First-principles data

Calculations on the reaction Hf-N-H* + Si2Cl6 → Hf-N-Si(SiCl3)Cl2* + HCl (next cycle's ligand exchange; following N-H* + HfCl4 → N-HfCl3* + HCl and then N-HfCl3* + NH3 → N-HfCl2(NH2)* + HCl and then N-HfCl2(NH2)* + NH3 → N-HfCl(NH2)2* + HCl and then N-HfCl(NH2)2* + NH3 → N-Hf(NH2)3* + HCl; the grafted Hf is bonded to one N and two NH2 of the surface; SiCl3 = trichlorosilyl) on β-Si3N4(0001) with mixed NH2 (6.0 per nm²) and NH (6.0 per nm²) termination (1.50 nm² cell) with ωB97M-V//r²SCAN+rVV10 (remark: not checked against measurements; the by-product is still bonded) yield a reaction energy (from the separated reactants to the adsorbed products, before desorption) of -1.37 eV and a desorption energy of the gaseous product of 0.64 eV.

Calculations on the C interstitial (C_i) in baddeleyite-type HfO2 (charge +4, C1 symmetry, local vibrational mode: the 3rd highest of 4) with HSE06 at r²SCAN's lattice (remark: its lab check passed, but had no case like this; the structure may be metastable in r2SCAN) yield a harmonic wavenumber of 1043 cm-1.

Calculations on an F atom (bonded to Ge of the surface; F-surface Ge 1.77 Å) of reacted XeF2 (split into Xe (with no bond to the surface) and 2 × F (on Ge)) on adsorbate-free Ge(100) with buckled Ge-Ge dimers in a p(2×2) arrangement (coverage 0.78 per nm²) with HSE06 ΔSCF on r²SCAN+rVV10 geometries (remark: not checked against measurements; other products may be lower) yield a core-level F 1s binding-energy shift (relative to F bonded to Xe in gaseous XeF2) of -2.87 eV.

Calculations on the reaction H(g) → H(surface) on initially clean InP(110) after adsorption of 10.9 H atoms per nm² (1.47 nm² cell) with RPBE//r²SCAN+rVV10 (remark: r2SCAN+rVV10 missed its lab check on metals; a rebuilt layer, which a real surface needn't reach) yield a mean reaction energy (from zero up to this coverage) of -2.26 eV.

Calculations on vacancy-assisted diffusion of substitutional Ga on Al sites in AlN (path: the lowest for long-range travel within one plane, charge -3) with r²SCAN (remark: a rival form or path lies close; not checked against measurements) yield a migration volume (positive if pressure raises the barrier) of -2.7 Å³, a slope of the migration barrier with tensile biaxial strain in the (001) plane of 114 meV/%, a slope of the migration barrier with tensile strain under uniaxial stress along [100] (minimum over orientations) of -14 meV/% and a slope of the migration barrier with tensile strain under uniaxial stress along [100] (maximum over orientations) of 147 meV/%.

Calculations on gaseous Ti(NMe2)2(OH)⁻ (anion of: bis(dimethylamido)(hydroxo)titanium) with ωB97M-V//ωB97X-D3(BJ) (remark: a ground state's spin is unsure; spin-contaminated) yield a ground-state spin multiplicity of 1.

With ωB97M-V//PBE0-D3(BJ), we obtain for gaseous VBr an energy of the broken-symmetry triplet relative to the quintet of 55.3 kJ/mol.

With r²SCAN-D4//ωB97X-D3(BJ), we obtain for the gas-phase dissociative ionization e⁻ + Se(OH)(OEt) → Se(OEt) + OH⁺ + 2 e⁻ (remark: not checked against measurements) a thermochemical threshold energy at 0 K of 15.77 eV.

With r²SCAN+rVV10, we obtain for iodine ad-atom on a single freestanding sheet of 2H-phase WS2 (remark: such values missed their lab check) a transition level above valence band (+1/0) of -0.12 eV, a transition level below conduction band (+1/0) of 2.09 eV, a transition level relative to the vacuum level (+1/0) of -6.07 eV, a transition level above valence band (0/-1) of 1.41 eV, a transition level below conduction band (0/-1) of 0.57 eV and a transition level relative to the vacuum level (0/-1) of -4.54 eV.

With rev-vdW-DF2, we obtain for TiCl4 adsorbed on Si-terminated C54-TiSi2(111) precovered with 17.6 Ti per nm² (1.36 nm² cell) (remark: it may split as it lands) a shortest bond from adsorbate Ti to surface Ti of 2.69 Å, a shortest bond from adsorbate Cl to surface Ti of 2.37 Å and a longest Ti-Cl bond length within the adsorbate of 2.63 Å.

With PBEsol on r²SCAN geometries, we obtain for a vacant nitrogen site at a basal (0001) fault of type I1 in InN [P6_3mc, hexagonal] (charge +1) (remark: not checked against measurements) a segregation energy (on the site nearest the fault plane, negative if bound, from the side of the polar fault on which the guest's energy is lower) of 0.053 eV and a segregation energy (on the lowest site near the fault, negative if bound, from the side of the polar fault on which the guest's energy is lower) of 0.004 eV.

Calculations on an O atom (bonded to 1 In, 1 Ga and 2 Zn; 3.93 Å from the defect) at interstitial H (charge +1; as a hydroxyl; nearest metals Zn at 2.3 Å, Zn at 2.6 Å, In at 2.6 Å, In at 2.6 Å and Ga at 2.8 Å) in In-Ga-Zn oxide (amorphous, 5:1:3 metal atomic ratio) with HSE06 on r²SCAN geometries (remark: such values missed their lab check; a learned potential made the glass) yield a quadrupole coupling C_Q of ¹⁷O of -2.71 MHz.